surface reaction Si₂H₆* + I* → SiH₃SiH₂* + HI* on the Si-terminated TaSi₂(101̄2) surface
functional: optB88-vdW//rev-vdW-DF2
remark: the same calculation in rev-vdW-DF2 missed its lab check; an adsorbate has partly split; the surface itself rearranges; the top lies below the separated reactants or products
barrier height from the separately adsorbed reactants: 1.28 eV

the reaction Ni(CH2CHCH2)(Cp)* + H* → Ni(Cp)* + CH3CHCH2* on Si-terminated NiSi2(111)
functional: RPBE//rev-vdW-DF2
remark: only an estimate, as no saddle converged
barrier height from the separately adsorbed reactants: 1.34 eV

the reaction CCCH2CH(O)O* + O* → CCCHCH(O)O* + OH* on W(110)
functional: r2SCAN+rVV10//rev-vdW-DF2
remark: the same calculation in rev-vdW-DF2 missed its lab check
barrier height from the separately adsorbed reactants: 2.18 eV

reaction CH₂CCHC(CH₂)O* + O* → CH₂C(O)CHCCH* + OH* on the Mo(110) surface
functional: optB88-vdW//rev-vdW-DF2
remark: the same calculation in rev-vdW-DF2 missed its lab check; a lower minimum lies just before the saddle
barrier height from the separately adsorbed reactants: 1.28 eV

*Si₂H₆ + *F → *SiH₃SiH₂ + *HF on MoSi₂(101̄1) (hexagonal, Si-terminated)
functional: RPBE//rev-vdW-DF2
barrier height from the separately adsorbed reactants: 1.69 eV

*Ti(N(CH₃)₂)2Cl₂ + *AlI₂ → *Ti(N(CH₃)₂)2Cl + *AlClI₂ on γ-TiAl(110) (Al-terminated)
functional: RPBE//rev-vdW-DF2
remark: a lower minimum lies just before the saddle
barrier height from the separately adsorbed reactants: 0.47 eV

the reaction Rh(cod)* + O* → Rh* + cyclo[CH(O)CH2CH2CHCHCH2CH2CH]* on Rh(111), cod: 1,5-cyclooctadiene
functional: RPBE//rev-vdW-DF2
remark: a much lower path may exist; only an estimate, as no saddle converged
barrier height from the separately adsorbed reactants: 3.21 eV

elementary step cyclo[C(C(CH₂)(CH₃))CH(O)CHC(CH₂)CHCH]* + O* -> cyclo[C(C(CH₂)₂)CH(O)CHC(CH₂)CHCH]* + OH* on the Ru(0001) surface
functional: optB88-vdW//rev-vdW-DF2
remark: the same calculation in rev-vdW-DF2 missed its lab check
barrier height from the separately adsorbed reactants: 1.21 eV